Compound & Space group & Theory & Result \\
\hline
Ga2AlSbAs2 & P3m1, no. 156 & LDA & shear modulus (Hill average) 37.53 GPa; Young's modulus (Hill average) 94.37 GPa; elastic constant C11 118.1 GPa; elastic constant C12 40.60 GPa; elastic constant C13 32.97 GPa; elastic constant C33 134.7 GPa \\
ZrSnS4 & P2/m, no. 10 & PET-MAD-S 1.6+D3(BJ) (machine-learned potential) & shear modulus (Hill average) 21.67 GPa; Young's modulus (Hill average) 53.98 GPa \\